* reaction Pt(MeCp)(CH3)3* → Pt(MeCp)(CH3)2* + CH3* on Si-terminated PtSi(011) (axes b < a < c) precovered with 3.8 N(CH3)2 per nm², 1.58 nm² cell: harmonic transition-state theory on rev-vdW-DF2 (remark: this method missed its lab check on clean surfaces' barriers; may be too fast, as any rise to the separated fragments isn't counted) 200 °C forward rate constant, log10(k/s⁻¹) 6.0, 300 °C forward rate constant, log10(k/s⁻¹) 7.1, 400 °C forward rate constant, log10(k/s⁻¹) 7.9, log₁₀ of the reaction probability per gas-surface collision at 300 °C, without blocking by the layer -7.1
* the reaction Si3H8* → SiH3SiH2SiH2* + H* on Si-terminated tetragonal MoSi2(112): harmonic transition-state theory on rev-vdW-DF2 (remark: this method missed its lab check on barriers) 200 °C forward rate constant, log10(k/s⁻¹) 9.2, 300 °C forward rate constant, log10(k/s⁻¹) 9.6, 400 °C forward rate constant, log10(k/s⁻¹) 9.9, log10 of the site-normalized backward rate constant in s⁻¹ at unit coverages, 300 °C 0.3, log10 of the reactive sticking coefficient at 300 °C -2.4
* elementary step SiCl<sub>2</sub>OH* + * → SiCl<sub>2</sub>* + OH* on tetragonal WSi<sub>2</sub>(112) with Si termination: harmonic transition-state theory on rev-vdW-DF2 (remark: this method missed its lab check on barriers; no saddle, as the path falls straight to the products) 200 °C forward rate constant, log10(k/s⁻¹) 13.0, 300 °C forward rate constant, log10(k/s⁻¹) 12.9, 400 °C forward rate constant, log10(k/s⁻¹) 12.9, log10 of the site-normalized backward rate constant in s⁻¹ at unit coverages, 300 °C 10.9
* the reaction ScCpCl* → ScCl* + (Cp)* on Sc/Si-terminated ScSi(010) (axes c < a < b): harmonic transition-state theory on optB88-vdW//rev-vdW-DF2 (remark: the same calculation in rev-vdW-DF2 missed its lab check on barriers; the program warned about an electronic state; a much lower path may exist) 200 °C forward rate constant, log10(k/s⁻¹) -2.1, 300 °C forward rate constant, log10(k/s⁻¹) 0.6, 400 °C forward rate constant, log10(k/s⁻¹) 2.6, log10 of the site-normalized backward rate constant in s⁻¹ at unit coverages, 300 °C 8.7
* the reaction SiI2* → SiI* + I* on Si-terminated C54-TiSi2(111) precovered with 17.6 Si per nm², 1.36 nm² cell: harmonic transition-state theory on r2SCAN+rVV10//rev-vdW-DF2 (remark: the same calculation in rev-vdW-DF2 missed its lab check on clean surfaces' barriers; the surface itself rearranges; the layer rearranges into a lower form than its reference; the layer has a lower arrangement that the search missed; the search may have missed a lower arrangement of the layer) 200 °C forward rate constant, log10(k/s⁻¹) 6.8, 300 °C forward rate constant, log10(k/s⁻¹) 7.9, 400 °C forward rate constant, log10(k/s⁻¹) 8.7, log10 of the site-normalized backward rate constant in s⁻¹ at unit coverages, 300 °C 4.2
* reaction Ni(Cp)* → Ni* + (Cp)* on Si-terminated NiSi2(111): harmonic transition-state theory on RPBE//rev-vdW-DF2 200 °C forward rate constant, log10(k/s⁻¹) 7.9, 300 °C forward rate constant, log10(k/s⁻¹) 8.8, 400 °C forward rate constant, log10(k/s⁻¹) 9.4, log10 of the site-normalized backward rate constant in s⁻¹ at unit coverages, 300 °C 9.7
* splitting of AlH(CH<sub>3</sub>)Cl* into AlHCl* and CH<sub>3</sub>* on Al-terminated γ-TiAl(110): harmonic transition-state theory on RPBE//rev-vdW-DF2 200 °C forward rate constant, log10(k/s⁻¹) 7.0, 300 °C forward rate constant, log10(k/s⁻¹) 8.0, 400 °C forward rate constant, log10(k/s⁻¹) 8.7, log10 of the site-normalized backward rate constant in s⁻¹ at unit coverages, 300 °C 9.9, log10 of the reactive sticking coefficient at 300 °C -0.2
* bond scission of adsorbed CH<sub>3</sub>N(CH<sub>3</sub>)CH<sub>2</sub>C(CH<sub>3</sub>)(O)O that gives CH<sub>3</sub>N(CH<sub>3</sub>)CHC(CH<sub>3</sub>)(O)O* and H* on copper (111): harmonic transition-state theory on optB88-vdW//rev-vdW-DF2 (remark: the same calculation in rev-vdW-DF2 missed its lab check on barriers) 200 °C forward rate constant, log10(k/s⁻¹) 5.2, 300 °C forward rate constant, log10(k/s⁻¹) 6.8, 400 °C forward rate constant, log10(k/s⁻¹) 7.9, log10 of the site-normalized backward rate constant in s⁻¹ at unit coverages, 300 °C 11.1
* CH<sub>3</sub>Cl_ads → CH<sub>3</sub>_ads + Cl_ads on silicon-terminated NbSi<sub>2</sub>(10-12): harmonic transition-state theory on RPBE//rev-vdW-DF2 (remark: the reactant is unbound in this method, so this means little) 200 °C forward rate constant, log10(k/s⁻¹) 6.6, 300 °C forward rate constant, log10(k/s⁻¹) 7.9, 400 °C forward rate constant, log10(k/s⁻¹) 8.8
* the reaction MoNI2* → MoI2* + N* on Mo/N-terminated β-Mo2N(001): harmonic transition-state theory on RPBE//rev-vdW-DF2 (remark: only an estimate, as no saddle converged) 200 °C forward rate constant, log10(k/s⁻¹) -0.5, 300 °C forward rate constant, log10(k/s⁻¹) 1.7, 400 °C forward rate constant, log10(k/s⁻¹) 3.2
* Al(CH<sub>3</sub>CH(CH<sub>2</sub>)CH<sub>3</sub>)F(ad) dissociation to Al(CH<sub>3</sub>CH(CH<sub>2</sub>)CH<sub>3</sub>)(ad) + F(ad) over IrAl(110) (Al/Ir termination): harmonic transition-state theory on rev-vdW-DF2 (remark: this method missed its lab check on barriers) 200 °C forward rate constant, log10(k/s⁻¹) 3.5, 300 °C forward rate constant, log10(k/s⁻¹) 5.2, 400 °C forward rate constant, log10(k/s⁻¹) 6.4, log10 of the site-normalized backward rate constant in s⁻¹ at unit coverages, 300 °C 12.0
* elementary step SiI<sub>2</sub>N(C(CH<sub>3</sub>)(NCH<sub>3</sub>))(CH<sub>3</sub>)* → SiI<sub>2</sub>* + Me-amd* on CoSi(100) with mixed Co/Si termination, Me-amd: N,N'-dimethylacetamidinate: harmonic transition-state theory on rev-vdW-DF2 (remark: this method missed its lab check on barriers; further bonds break past the saddle) 200 °C forward rate constant, log10(k/s⁻¹) 12.0, 300 °C forward rate constant, log10(k/s⁻¹) 12.2, 400 °C forward rate constant, log10(k/s⁻¹) 12.3, log10 of the site-normalized backward rate constant in s⁻¹ at unit coverages, 300 °C 3.4